Simulation summary

When GaSb (F-43m) is measured, the microindentation hardness is 4.48 GPa, the longitudinal speed of sound is 4.26 km/s (298 K), the transverse speed of sound is 2.52 km/s and the Debye temperature is 266 K. PBEsol predicts that zinc-blende GaSb (F-43m) has an empirically estimated Vickers hardness of 4.584 GPa, a polycrystalline longitudinal sound velocity of 4.046 km s⁻¹, a v_t (polycrystal) of 2.336 km s⁻¹ and a θ_D^el of 252.6 K.